DFT results

MgCaSr2Cl8 (Cmmm), +2% biaxial strain in the (100) plane, other dimensions held | MN12-SX | theoretical smallest direct gap: 5.700 eV
BeMnS2 (I-42d), at 3 GPa | PBEsol | volume: 16.0 Å³/atom
NiLi2Sr (Cmcm), on the lattice of SrLi2Pd | PET-OMat-S (machine-learned potential) | bulk modulus: 19 GPa
carbon dioxide (P42/mnm) | optPBE-vdW | shear modulus (Hill average): 3.46 GPa | Young's modulus (Hill average): 9.27 GPa | elastic constant C11: 10.22 GPa | elastic constant C12: 9.40 GPa | elastic constant C13: 8.49 GPa; vs experiment: CO2 (solid, Pa-3): Young's modulus = 13.12 GPa (80 K)
SnZrCa2S6 (P21/c), +1.6% biaxial strain in the (001) plane | r²SCAN | volume: 22.7 Å³/atom
Mo4NbN4 (I4/m) | optB88-vdW (remark: doubtful: it includes the strain energy of another functional's geometry) | formation energy: -0.55 eV/atom
AuPt (R-3m) | r²SCAN | density: 19.92 g/cm³ | mean distance to the nearest neighbour: 2.831 Å | lattice constant a: 2.831 Å | lattice constant c: 14.12 Å | mean distance from the Pt site to its 12 nearest neighbours: 2.849 Å
ScRbTe2 (P63/mmc) | LDA (VWN) | mean electron effective mass: 0.60 m_e
Sn2VSe6 (C2/m), +3% uniaxial strain along [010], other dimensions held | vdW-DF-C09 | density of states within about 0.2 eV of the Fermi level: 0.568 states/eV per atom | spin polarisation near the Fermi level: 76.96 % | largest spin moment on one atom: 1.322 μB
FePO (P21/c) | r²SCAN | mean distance from the O site to its 4 nearest neighbours: 2.003 Å
cesium tetrafluoromanganate(II) (I4/mmm) | PBEsol | formation energy: -2.60 eV/atom
Y2CoIr2Pd (C2/m) | HSE06 (remark: not the ground state) | theoretical band gap: 0.00 eV
Cs2PoI6 (Fm-3m), +1.5% biaxial strain in the (110) plane | r²SCAN | energy relative to the unstrained cell: 1.306 meV/atom | mean in-plane stress, positive in tension: 0.281 GPa
Al3CuCo3Ir (P4mm) | MACE-MPA-0 (machine-learned potential) | formation energy: -0.32 eV/atom
SnS2 (P21/c), -1% biaxial strain in the (100) plane | rev-vdW-DF2 | volume: 26.6 Å³/atom
WInN3 (Pmc21), +2% biaxial strain in the (001) plane | PBEsol | volume: 12.6 Å³/atom
Al2Ga6P5Sb3 (R3m), -1.6% biaxial strain in the (11-20) plane | r²SCAN | volume: 23.0 Å³/atom
TlKI2 (R-3m) | PET-OMat-S (machine-learned potential) | volume: 46.0 Å³/atom
CdGePAs (I212121) | PBEsol (remark: doubtful: the gap is so narrow that the bands may be inverted) | mean electron effective mass: 0.03 m_e
Ga2Cu2Sr (P4/nmm) | HSE06 | theoretical band gap: 0.00 eV
HfSnO4 (Pmn21), +1% uniaxial strain along [001] | PET-OMAD-S (machine-learned potential) | volume: 12.3 Å³/atom
MoAg2 (Cmcm) | N12 | volume: 16.6 Å³/atom
Pt7Ti (P-6m2) | PET-OMat-S (machine-learned potential) (remark: without LO-TO splitting) | highest zone-center phonon frequency: 199 cm-1
CdPb6Se7 (I4/mmm) | PET-OMat-S (machine-learned potential) | bulk modulus: 41 GPa
CoTiSi (Pnma), +1% uniaxial strain along [100] | vdW-DF3-opt2 | density of states within about 0.4 eV of the Fermi level: 0.758 states/eV per atom
MoW3Si8 (Cmmm) | r²SCAN | density of states within about 0.4 eV of the Fermi level: 0.101 states/eV per atom
AlGa2P2As (I4/mmm) | PBEsol | formation energy: -0.12 eV/atom
Al4Pd2Sc3 (P-6) | rev-vdW-DF2 | formation energy: -0.76 eV/atom
SnNi10SiSe4 (Cmmm) | N12 | theoretical band gap: 0.00 eV
Ni3Ti (R-3m) | MEAM (force field) | bulk modulus: 154 GPa
CoPtMo (Cmmm) | SevenNet-l3i5 (machine-learned potential) | volume: 14.0 Å³/atom
Bi2S2Se (R-3m) | rev-vdW-DF2 | bulk modulus: 35 GPa